Simulation summary

adatom of H on free-standing monolayer MoS2 (2H) under 4% biaxial tension by HSE06 hybrid DFT (remark: a shallow level, mostly set by the cell's size; depends on the cell's size; such values missed their lab check) -> (0/+) CTL above the VBM 0.78 eV, (0/+) CTL below the CBM 0.50 eV, charge-state transition energy E(+1/0) on the absolute vacuum scale -5.37 eV
4H-SiC (space group P63mc), Mg on Si's site, on the 2a site with 4 C neighbours at a mean 1.88 Å by DD-RSH-CAM (remark: a lower state may be missing) -> (-/0) CTL above the VBM 0.87 eV, (-/0) CTL below the CBM 2.46 eV, (2-/-) CTL above the VBM 1.37 eV, (2-/-) CTL below the CBM 1.96 eV
tetragonal ZrO2, Nb-on-Zr substitution by HSE06 hybrid DFT (remark: less sure for a partly filled d or f shell; the host's gap may be too narrow; this method missed its lab check) -> (0/+) CTL above the VBM 4.15 eV, (0/+) CTL below the CBM 1.59 eV, (-/0) CTL above the VBM 4.64 eV, (-/0) CTL below the CBM 1.10 eV
alpha-Si3N4, Hf-on-Si substitution, on the 6c site with 4 N neighbours at a mean 1.74 Å by DD-RSH-CAM (remark: spin-orbit coupling matters here, and is left out; less sure for a partly filled d or f shell) -> (-/0) CTL above the VBM 5.94 eV, (-/0) CTL below the CBM 1.31 eV
O interstitial defect in amorphous InGaZnO4, at a site where it rests at charge 0 as a peroxide ion, with O bonded to In at 2.12 Å, In at 2.16 Å, and O bonded to In at 2.11 Å by HSE06 hybrid DFT (remark: a learned potential made the glass; not checked against measurements, and a related check on crystals missed; one site in one model) -> (2-/0) CTL above the VBM 1.49 eV
HfO2 (space group Pca21), Ce on Hf's site by DD-RSH-CAM (remark: less sure for a partly filled d or f shell; not checked against measurements) -> (-/0) CTL above the VBM 4.32 eV, (-/0) CTL below the CBM 2.78 eV
intralayer Ti interstitial in free-standing monolayer 1T-HfS2 by r2SCAN+rVV10 with spin–orbit coupling (remark: a carrier spreads over the cell; the same atoms are lower as another defect; such values missed their lab check) -> (0/+) CTL above the VBM 1.36 eV, (0/+) CTL below the CBM 0.20 eV, charge-state transition energy E(+1/0) on the absolute vacuum scale -5.28 eV
free-standing hexagonal BN monolayer with one N atom replaced by O2 by r2SCAN+rVV10 (remark: such values missed their lab check) -> (0/+) CTL above the VBM -0.25 eV, charge-state transition energy E(+1/0) on the absolute vacuum scale -6.29 eV, (-/0) CTL above the VBM 1.82 eV, charge-state transition energy E(0/-1) on the absolute vacuum scale -4.22 eV
diamond cubic Si (space group Fd-3m), interstitial Sc, net spin 0 μB at charge +3 and 1 μB at charge +2 by HSE06 hybrid DFT -> (2+/3+) CTL above the VBM 0.11 eV, (2+/3+) CTL below the CBM 1.03 eV
α-Ga2O3 (space group R-3c), B-on-O substitution by r2SCAN with HSE06 band edges (remark: an unsure finite-size correction; the host's gap may be too narrow; the carriers probably lie mostly on the host's atoms) -> (3+/5+) CTL above the VBM 1.87 eV, (3+/5+) CTL below the CBM 2.77 eV
wurtzite AlN (space group P63mc), Mg on Al's site next to Si on Al's site, in its lowest form at each charge by HSEsol (remark: not checked against measurements) -> (0/+) CTL above the VBM 0.20 eV, shift per unit pressure of the (+1/0) defect level measured from the valence band edge, ET − EV -4 meV/GPa, pressure derivative of the (+1/0) level depth below the conduction-band minimum 47 meV/GPa
tetragonal PbTiO3 (space group P4mm), interstitial W atom by HSE06 hybrid DFT (remark: a lower state may be missing; spin-orbit coupling matters here, and is left out; less sure for a partly filled d or f shell; the host's gap is unsure; the guest may have taken a host atom's site; this method missed its lab check) -> (3+/5+) CTL above the VBM 1.93 eV, (3+/5+) CTL below the CBM 1.21 eV
AlSb (space group F-43m), interstitial Co by DD-RSH-CAM (remark: a lower state may be missing; spin-orbit coupling matters here, and is left out; less sure for a partly filled d or f shell; this method missed its lab check) -> (0/+) CTL above the VBM 1.36 eV, (0/+) CTL below the CBM 0.43 eV
zinc blende InP (space group F-43m), interstitial Au atom by r2SCAN+rVV10 with HSE06 band edges + a hydrogenic model with r2SCAN's band mass (remark: a lower state may be missing; spin-orbit coupling matters here, and is left out; less sure for a partly filled d or f shell) -> (0/+) CTL above the VBM 1.41 eV, (0/+) CTL below the CBM 0.01 eV
Ta on Zr's site in free-standing monolayer 1T-ZrS2 by r2SCAN+rVV10 (remark: such values missed their lab check) -> (2-/-) CTL above the VBM 1.97 eV, (2-/-) CTL below the CBM -0.44 eV, charge-state transition energy E(-1/-2) on the absolute vacuum scale -4.83 eV
W on S's site in free-standing monolayer WS2 (2H) under 4% biaxial tension by r2SCAN+rVV10 with spin–orbit coupling (remark: such values missed their lab check) -> (0/+) CTL above the VBM -0.09 eV, (0/+) CTL below the CBM 1.08 eV, charge-state transition energy E(+1/0) on the absolute vacuum scale -5.76 eV, (-/0) CTL above the VBM 1.05 eV, (-/0) CTL below the CBM -0.06 eV, charge-state transition energy E(0/-1) on the absolute vacuum scale -4.62 eV
quartz-type GeO2, F-on-O substitution by DD-RSH-CAM (remark: the host's gap may be too wide; this method missed its lab check) -> (-/+) CTL above the VBM 6.20 eV, (-/+) CTL below the CBM 2.46 eV
ceria (CeO2) (space group Fm-3m), As-on-O substitution by HSE06 hybrid DFT (remark: r2SCAN misplaces the host's 4f levels; the host's gap may be too narrow; not checked against measurements) -> (3+/5+) CTL above the VBM 2.81 eV, (3+/5+) CTL below the CBM 0.82 eV
hafnon (HfSiO4), interstitial Mg atom by HSE06 hybrid DFT (remark: a lower state may be missing; the carriers may be the host's own; the host's gap may be too narrow; this method missed its lab check) -> (0/2+) CTL above the VBM 5.37 eV, (0/2+) CTL below the CBM 1.84 eV
zinc blende GaAs (space group F-43m), Zr-on-Ga substitution by DD-RSH-CAM (remark: spin-orbit coupling matters here, and is left out; less sure for a partly filled d or f shell; this method missed its lab check) -> (0/+) CTL above the VBM 1.10 eV, (0/+) CTL below the CBM 0.48 eV
rutile SnO2, interstitial Al atom by DD-RSH-CAM + a hydrogenic model with r2SCAN's band mass (remark: a lower state may be missing; the host's gap may be too wide; this method missed its lab check) -> (2+/3+) CTL above the VBM 3.92 eV, (2+/3+) CTL below the CBM 0.22 eV, (+/2+) CTL above the VBM 4.04 eV, (+/2+) CTL below the CBM 0.10 eV, (0/+) CTL above the VBM 4.12 eV, (0/+) CTL below the CBM 0.03 eV
free-standing 1T-ZrSe2 monolayer with Ti at the Zr site by dielectric-dependent range-separated hybrid r2SCAN (remark: such values missed their lab check) -> (-/0) CTL above the VBM 1.34 eV, (-/0) CTL below the CBM 0.48 eV, charge-state transition energy E(0/-1) on the absolute vacuum scale -5.16 eV
CuAu-I GaAlAs2, Pt-on-Al substitution, an ordered alloy by r2SCAN with HSE06 band edges (remark: spin-orbit coupling matters here, and is left out; less sure for a partly filled d or f shell) -> (0/+) CTL above the VBM 0.45 eV, (0/+) CTL below the CBM 1.39 eV, (-/0) CTL above the VBM 0.89 eV, (-/0) CTL below the CBM 0.96 eV
one Cu atom inserted into a silicon-rich a-SiN:H network containing 13% hydrogen, mean over cells' lowest sites by PBEsol on r2SCAN geometries (remark: not checked against measurements; the glass is a bond-switching model; the guest binds to a flaw of the glass in some cells) -> (-/+) CTL above the VBM 1.30 eV